Calculated properties

Cs4Cd3F10 (I4/mmm) | r²SCAN shifted to the HSE06 gap | refractive index at long wavelengths: 1.55 | electronic permittivity: 2.41 | refractive index at 589 nm: 1.56 | birefringence at long wavelengths: 0.002 | birefringence at 589 nm: 0.002 | Abbe number: 74
Li₈SbS₆ (R-3) | r²SCAN shifted to the HSE06 gap | refractive index at long wavelengths: 2.57 | electronic permittivity: 6.59 | refractive index at 589 nm: 2.54 | birefringence at long wavelengths: 0.081 | birefringence at 589 nm: 0.082 | onset of direct absorption at 1 per μm: 0.72 eV
Na₂Er₂B₂TeO₁₀ (P2₁/c) | r²SCAN shifted to the HSE06 gap | refractive index at long wavelengths: 1.75 | electronic permittivity: 3.07 | refractive index at 589 nm: 1.77 | birefringence at long wavelengths: 0.018 | birefringence at 589 nm: 0.019 | Abbe number: 52
AcGaHfO₅ (C2/c) | r²SCAN shifted to the HSE06 gap | refractive index at long wavelengths: 1.91 | electronic permittivity: 3.66 | refractive index at 589 nm: 1.94 | birefringence at long wavelengths: 0.039 | birefringence at 589 nm: 0.040 | Abbe number: 47
Li₂V₂SeS₃ (P3m1) | r²SCAN shifted to the HSE06 gap | refractive index at long wavelengths: 3.29 | electronic permittivity: 10.8 | refractive index at 589 nm: 3.55 | birefringence at long wavelengths: 0.837 | birefringence at 589 nm: 1.472 | onset of direct absorption at 1 per μm: 1.53 eV
C8H7Co2O6P (Cc) | r²SCAN+rVV10 shifted to the HSE06 gap | refractive index at long wavelengths: 1.75 | electronic permittivity: 3.06 | refractive index at 589 nm: 1.78 | birefringence at long wavelengths: 0.105 | birefringence at 589 nm: 0.112 | Abbe number: 36
K₂PuO₂F₄ (C2/m) | r²SCAN shifted to the HSE06 gap | refractive index at long wavelengths: 1.60 | electronic permittivity: 2.57 | refractive index at 589 nm: 1.62 | birefringence at long wavelengths: 0.233 | birefringence at 589 nm: 0.243 | Abbe number: 51
Ag2CdSiTe2Se2 (C2) | r²SCAN+rVV10 shifted to the HSE06 gap | refractive index at long wavelengths: 2.80 | electronic permittivity: 7.82 | refractive index at 589 nm: 3.15 | birefringence at long wavelengths: 0.106 | birefringence at 589 nm: 0.185 | onset of direct absorption at 1 per μm: 1.39 eV
Li4Ra3P4 (Immm) | r²SCAN shifted to the HSE06 gap | refractive index at long wavelengths: 2.74 | electronic permittivity: 7.49 | refractive index at 589 nm: 3.14 | birefringence at long wavelengths: 0.106 | birefringence at 589 nm: 0.135 | onset of direct absorption at 1 per μm: 1.84 eV
TmSCl (Pmmn) | r²SCAN+rVV10 shifted to the HSE06 gap | refractive index at long wavelengths: 2.08 | electronic permittivity: 4.34 | refractive index at 589 nm: 2.16 | birefringence at long wavelengths: 0.170 | birefringence at 589 nm: 0.212 | Abbe number: 20
Tl₂Cu(SeO₄)₂·6H₂O Tutton's salt | r²SCAN shifted to the HSE06 gap | refractive index at long wavelengths: 1.62 | electronic permittivity: 2.64 | refractive index at 589 nm: 1.64 | birefringence at long wavelengths: 0.014 | birefringence at 589 nm: 0.014 | Abbe number: 58 [experimental value: refractive index = 1.6537 (monoclinic, single crystal, at 486 nm, least principal value), size of the birefringence = 0.0324 (monoclinic Tutton's salt, single crystal, at 589 nm)]
CdGaTaO₅ (C2/c) | r²SCAN shifted to the HSE06 gap | refractive index at long wavelengths: 2.02 | electronic permittivity: 4.07 | refractive index at 589 nm: 2.07 | birefringence at long wavelengths: 0.055 | birefringence at 589 nm: 0.060 | Abbe number: 30
Ag₂CuMnO₄ (P2/m) | r²SCAN+U shifted to the HSE06 gap | refractive index at long wavelengths: 2.66 | electronic permittivity: 7.08 | refractive index at 589 nm: 3.02 | birefringence at long wavelengths: 0.165 | birefringence at 589 nm: 0.313 | onset of direct absorption at 1 per μm: 2.21 eV
AlGePo (R-3m) | r²SCAN+rVV10 shifted to the HSE06 gap | refractive index at long wavelengths: 3.26 | electronic permittivity: 10.6 | refractive index at 589 nm: 3.64 | birefringence at long wavelengths: 0.228 | birefringence at 589 nm: 0.141 | onset of direct absorption at 1 per μm: 1.31 eV
Tl2BaThSe4 (P2/m) | r²SCAN+rVV10 shifted to the HSE06 gap | refractive index at long wavelengths: 2.65 | electronic permittivity: 7.02 | refractive index at 589 nm: 2.94 | birefringence at long wavelengths: 0.107 | birefringence at 589 nm: 0.187 | onset of direct absorption at 1 per μm: 2.40 eV
Sr(HF₂)₂ (Fddd) | r²SCAN shifted to the HSE06 gap | refractive index at long wavelengths: 1.38 | electronic permittivity: 1.91 | refractive index at 589 nm: 1.39 | birefringence at long wavelengths: 0.048 | birefringence at 589 nm: 0.049 | Abbe number: 120